r2SCAN+D3(BJ) gives triclinic H₂GaBr₅ [P1] (remark: doubtful) a reciprocal of the direction-averaged inverse hole effective mass of 1.536 mₑ.
DFT (r2SCAN) predicts that monoclinic ordered CdAs₀.₅P₁.₅ [C2] has a reciprocal of the direction-averaged inverse hole effective mass of 0.617 mₑ, a highest Γ-point phonon frequency of the simulation cell of 443.8 1/cm and an energy of mixing ΔE_mix (reference states: CdAs₂ and CdP₂, both in space group I4122) of 11.58 meV per atom.
DFT (r2SCAN) gives triclinic ordered MgSb₁.₂₅As₀.₇₅ [P1] a reciprocal of the direction-averaged inverse hole effective mass of 0.717 mₑ, a highest Γ-point phonon frequency of the simulation cell of 290.3 1/cm and an energy of mixing ΔE_mix (reference states: MgSb₂ and MgAs₂, both in space group Pna21) of 9.426 meV per atom.
DFT (PBEsol) predicts that rhombohedral SrTe₂O₆ [R3] has a reciprocal of the direction-averaged inverse hole effective mass of 7.515 mₑ.
r2SCAN-L predicts that rhombohedral LiYTe₂ [R-3m] has a reciprocal of the direction-averaged inverse hole effective mass of 0.567 mₑ.
DFT (r2SCAN) predicts that rhombohedral Ag₃VS₃Se [R3m] has a reciprocal of the direction-averaged inverse hole effective mass of 0.717 mₑ.
hybrid DFT (HSE06) predicts that monoclinic AuCd₂InSe₄ [Cm] (remark: doubtful) has a reciprocal of the direction-averaged inverse hole effective mass of 0.201 mₑ.
DFT (PBEsol) predicts that monoclinic CdPbC₄N₄S₄ [C2] (remark: doubtful) has a reciprocal of the direction-averaged inverse hole effective mass of 2.827 mₑ.